Task: estimate the rev-vdW-DF2 result for CH3CH2OH on Cl/Mo(110) at an Cl precoverage of 8.0 atoms/nm² (slab cell with a surface area of 1.12 nm²).
Answer: shortest interfacial O–Mo bond, adsorbate O to surface Mo 2.20 Å, largest C-H bond length inside the adsorbate 1.10 Å, C–C bond distance in the adsorbate 1.51 Å, C–O bond distance in the adsorbate 1.46 Å and O–H bond distance in the adsorbate 1.00 Å